With DFT (r2SCAN), we obtain for an antimony vacancy in GaSb-I (charge -1, atom: Sb with 4 Ga at 2.64 to 2.70 Å, 4.3 Å from the defect) (remark: metastable, as the same atoms form a lower defect) a ground-state Bader charge of Sb of -0.33 e and a Bader charge difference Δq of Sb (defective minus pristine crystal) of -0.02 e.
Calculations on a single Sb impurity in organosilicate low-k glass (SiCOH) with one methyl group for each three Si (charge state q = -1, lowest-energy site per supercell, averaged over supercells) with DFT (r2SCAN) (remark: the glass is a bond-switching model) yield a QTAIM charge of Sb of -0.11 e and a total spin magnetic moment of 0.0 μ_B.
Calculations on Sb_W substitutional defect in amorphous W39Si23N38 (mean value over the sites sampled) with DFT (r2SCAN) (remark: a learned potential made the glass) yield a QTAIM charge of Sb of 0.32 e, a V_Bader(Sb) of 19.2 Å³, a magnetic moment per Sb atom of 0 μ_B and a dNN of Sb of 2.29 angstrom.
With DFT (r2SCAN), we obtain for an antimony dopant on a nickel site in orthorhombic NiSi in Pnma, No. 62 a q_Bader(Sb) of 0.02 e, a μ(Sb) of 0 μ_B, a V_rel of 18.7 Å³, a nearest Sb–Si separation of 2.56 angstrom and a nearest Sb–Ni separation of 2.61 angstrom.
With DFT (r2SCAN), we obtain for antimony diffusing by the vacancy mechanism in tetragonal IrO2 in P4_2/mnm, No. 136 (substitutional on the Ir site, paired with V_Ir) (remark: a structure wasn't relaxed in its final electronic state) a Bader charge on Sb at the saddle point of 3.01 e, a m_Sb at the TS of 0 μ_B, a saddle-point relaxation volume of 5.4 Å³ and a d_min(Sb-O) at the TS of 1.90 angstrom.
With DFT (r2SCAN), we obtain for Sb_Ta substitutional defect in amorphous Ir45Ta55 (mean value over the sites sampled) (remark: a learned potential made the glass) a QTAIM charge of Sb of -0.24 e, a V_Bader(Sb) of 18.5 Å³, a magnetic moment per Sb atom of 0 μ_B and a dNN of Sb of 2.66 angstrom.